DFT results

Crystal & Symmetry & Functional & Remark & Result \\
\hline
La2BiAlO6 & P-6m2 & AM05 & doubtful: it includes the strain energy of another functional's geometry & formation energy -2.75 eV per atom \\
CaPbO3 & I4/mcm & r²SCAN & - & V/N 14.1 Å3/atom \\